HSE06+D3 run on Sr2Cd3I10 (R-3m, no. 166) finished: magnetic moment = 0.00 μB per atom
r2SCAN run on LaPaO4 (P4/mmm, no. 123) finished: magnetic moment = 0.00 μB per atom
HSE06+D3 run on LaSe2 (lanthanum diselenide) (P21/c, no. 14) finished: magnetic moment = 0.00 μB per atom
r²SCAN+rVV10 run on Rb2Tl5Br7 (Immm) finished: magnetic moment = 0.00 μB per atom
r2SCAN run on KAlTe2 (C2/c, no. 15) finished: magnetic moment = 0.00 μB per atom
r²SCAN+U run on Li2CrF4 (P4/mcc, no. 124) finished: magnetic moment = 0.00 μB per atom
r²SCAN+U run on FeOF (iron oxyfluoride) (Cmmm, no. 65) finished: magnetic moment = 0.00 μB per atom
r²SCAN+rVV10 run on NbSeBr (R3m, no. 160) finished: magnetic moment = 0.00 μB per atom
r²SCANh run on Li2SrTiO4 (I-42m, no. 121) finished: magnetic moment = 0.00 μB per atom
r2SCAN run on RbYbLuF6 (P3m1, no. 156) finished: magnetic moment = 0.00 μB per atom
PBE run on Li2NiTiO4 (Imma, no. 74) finished: magnetic moment = 0.00 μB per atom
r2SCAN run on LaCoSi3 (I4mm, no. 107) finished: magnetic moment = 0.00 μB per atom